Simulation summary

Compound, Method, Remark, "Formation energy (against CH4(g), NH3(g) and H2(g)) [eV]"
(CH3)3CNH adsorbed on Si-terminated TaSi2(10-12), rev-vdW-DF2, this method missed its lab check, 1.11